Simulation summary

| compound | space group | case | theory | remark | E_surf [J m⁻²] |
|---|---|---|---|---|---|
| tetragonal TiZn | P4/mmm, No. 123 | (101)-oriented surface, 4.5 Å film | r2SCAN+rVV10 | - | 2.1 |
| Mg4GaSn | P4/mmm | (101) surface, 15.2 Å film | SevenNet-l3i5 (machine-learned potential) | - | 0.4 |
| cubic AgSnSb | F4̄3m, No. 216 | (110)-oriented surface, 4.8 Å film | HISS | doubtful: it includes the strain energy of another functional's geometry | 0.4 |
| triclinic Ag₇Al₃ | P1̄, No. 2 | (100)-oriented surface, 7.8 Å film | optB88-vdW | doubtful: it includes the strain energy of another functional's geometry | 1.2 |